First-principles data

## SnGeTe2 (R3m), Ga on Ge's site, in the growth that favours it most
r²SCAN+rVV10 with HSE06 band edges results
formation energy in the +1 charge state with the Fermi level at the valence band maximum: 0.43 eV
formation energy in the 0 charge state with the Fermi level at the valence band maximum: 0.44 eV
formation energy in the -1 charge state with the Fermi level at the valence band maximum: 0.54 eV

## AgIn<sub>2</sub>SbTe<sub>2</sub> (Cmc2<sub>1</sub>), C<sub>Sb</sub> center, at the allowed chemical potentials that minimize its formation energy
r²SCAN+rVV10 with HSE06 band edges results
formation energy in the +1 charge state with the Fermi level at the valence band maximum: 3.88 eV
formation energy in the 0 charge state with the Fermi level at the valence band maximum: 3.37 eV
formation energy in the -1 charge state with the Fermi level at the valence band maximum: 3.57 eV

## Hf<sub>2</sub>N<sub>2</sub>S (Immm), (101) surface, Hf-terminated, with N beneath, from the bulk band edges
DFT-HSE06 results
ionisation energy: 4.4 eV

## monoclinic ZrO2 (P21/c), F on O's site next to Sr on Zr's site
DFT-HSE06 results
spin magnetic moment in the -1 charge state: 0 μB